crystal & space group & functional & K0 [GPa] \\
\hline
rhombohedral CNbSV & R3m, #160 & PBEsol & 205 \\